When PtAu (P-6m2) is calculated with PBEsol, the heat of formation is 0.1 eV/atom. We ran PBE+U on rhombohedral GdYNi$_7$ (R$\bar{3}$m, no. 166) and found that its heat of formation is -0.4 eV/atom. We ran r²SCAN on orthorhombic KBiHf$_2$O$_6$ (Amm2, no. 38) and found that its heat of formation is -3.0 eV/atom. We ran PBE+U on K2Co3O4 (C2/c) and found that its heat of formation is -1.4 eV/atom. When trigonal Sn$_3$S$_5$Se (P3m1, no. 156) is calculated with PET-OMat-S+D3(BJ) (machine-learned potential), the heat of formation is -0.5 eV/atom. When monoclinic HfO$_2$ (C2/m, no. 12) is calculated with optB88-vdW, the heat of formation is -3.9 eV/atom. Measurements on HfO2 (phase not stated) find a formation enthalpy of -273.6 kcal/mol (298.15 K, combustion calorimetry). We ran MACE-MPA-0 (machine-learned potential) on trigonal NbWSe$_2$Te$_2$ (P3m1, no. 156) (remark: doubtful: it includes the strain energy of another functional's geometry) and found that its heat of formation is -0.4 eV/atom. When Ta2O5 (Cm) is calculated with PBEsol, the heat of formation is -2.9 eV/atom. In experiments on Ta2O5 (β), the formation enthalpy is -489 kcal/mol (powder, 298.15 K, combustion bomb calorimetry).